GGA-PBEsol predicts that a neutral N vacancy (site 1 of 2) in ScHf₅N₆ in C2/m (36-atom cell, from the pure elements) (remark: doubtful) has a defect formation energy of 3.5 eV.
HSE06+D3(BJ) predicts that the neutral Pt self-interstitial in PtSeTe in P3m1 (45-atom cell, from the pure elements) (remark: doubtful: it includes the strain energy of another functional's geometry) has a defect formation energy of 0.8 eV.
HSE gives a neutral N vacancy (next to 2 V and 4 W) in VW₃N₄ in Pmm2 (32-atom cell, from the pure elements) (remark: doubtful: it includes the strain energy of another functional's geometry) a defect formation energy of 0.3 eV.
GGA-PBEsol predicts that a neutral Ag-on-Zn antisite (site 1 of 2) in Ag₁₂Zn₃Ga in P4/mmm (32-atom cell, from the pure elements) has a defect formation energy of 0.1 eV.
GGA-PBEsol gives a neutral As vacancy (site 1 of 4) in InGa₆P₃As₄ in P1 (28-atom cell, from the pure elements) a defect formation energy of 3.1 eV.
LDA predicts that a neutral Hf-on-Ag antisite in HfRh2Ag in P4/mmm (32-atom cell, from the pure elements) (remark: doubtful: it includes the strain energy of another functional's geometry) has a defect formation energy of -2.3 eV.
HSE predicts that a neutral Sc-on-Al antisite in Y3Sc2Al3O12 in Ia-3d (80-atom cell, from the pure elements) has a defect formation energy of -0.5 eV.
r²SCAN predicts that neutral O at an interstitial site in InAl₂AsSb₂ in P1 (48-atom cell, from the pure elements) (remark: doubtful) has a defect formation energy of -1.7 eV.
GGA-PBEsol predicts that a neutral Zr vacancy (site 2 of 5) in ordered Zr₃In₀.₇₅Ga₀.₂₅ in P4/mmm (32-atom cell, from the pure elements) has a defect formation energy of 1.6 eV.
GGA-PBEsol gives a neutral Ni vacancy in Fe₄Co₃Ni in R3̄m (32-atom cell, from the pure elements) a defect formation energy of 1.3 eV.
mBEEF predicts that a neutral Ba vacancy in BaAg₂InSe₄ in I4̄2m (32-atom cell, from the pure elements) (remark: doubtful: it includes the strain energy of another functional's geometry) has a defect formation energy of 6.3 eV.
PET-OMat-S (machine-learned potential) predicts that a neutral Cr-on-Sc antisite in ScWCr₄ in F4̄3m (24-atom cell, from the pure elements) has a defect formation energy of 1.0 eV.
GGA-PBEsol gives a neutral S vacancy in Cs₂Lu₂Bi₂S in I4/mmm (35-atom cell, from the pure elements) a defect formation energy of 4.3 eV.
HSE gives the neutral P self-interstitial in Ga₅AlP₂As₄ in P3m1 (36-atom cell, from the pure elements) (remark: doubtful: it includes the strain energy of another functional's geometry) a defect formation energy of 3.1 eV.
vdW-DF2 gives a neutral Ba vacancy in NaBa₃IrO₆ in R3̄c (44-atom cell, from the pure elements) (remark: doubtful: it includes the strain energy of another functional's geometry) a defect formation energy of 6.1 eV.
GGA-PBEsol gives a neutral Si vacancy (next to 1 Ge, 2 Si and 1 Sn) in Si4GeSn3 in Cmm2 (32-atom cell, from the pure elements) a defect formation energy of 1.1 eV.
r²SCAN gives a neutral Cu-on-Sn antisite in BaCuSn in P6̄m2 (24-atom cell, from the pure elements) a defect formation energy of 1.7 eV.
GGA-PBEsol predicts that a neutral Sb vacancy in BaOs₄Sb₁₂ in Im3̄ (34-atom cell, from the pure elements) has a defect formation energy of 3.0 eV.
r2SCAN+SOC gives a neutral Pd vacancy in Ba₆RhPd in C2/m (32-atom cell, from the pure elements) (remark: doubtful: it includes the strain energy of another functional's geometry) a defect formation energy of 1.2 eV.
r²SCAN gives a neutral Sn vacancy in AgSn₄ in C2/m (30-atom cell, Sn-rich) a defect formation energy of 0.2 eV.
GGA-PBEsol predicts that a neutral Se vacancy in CsMgAgSe2 in C2/m (30-atom cell, from the pure elements) has a defect formation energy of 2.6 eV.
PET-OMat-S+D3(BJ) (machine-learned potential) predicts that a neutral Se-on-S antisite (site 2 of 5) in Cd₂Zn₆S₅Se₃ in P3m1 (48-atom cell, from the pure elements) has a defect formation energy of 0.4 eV.
GGA-PBEsol gives a neutral Ca-on-La antisite in CaLaTi2O6 in R32 (40-atom cell, from the pure elements) a defect formation energy of 0.5 eV.
r2SCAN+rVV10 gives a neutral Ga-on-Cr antisite in Ti₂Cr₂GaS₈ in Imm2 (26-atom cell, from the pure elements) (remark: doubtful: it includes the strain energy of another functional's geometry) a defect formation energy of 1.1 eV.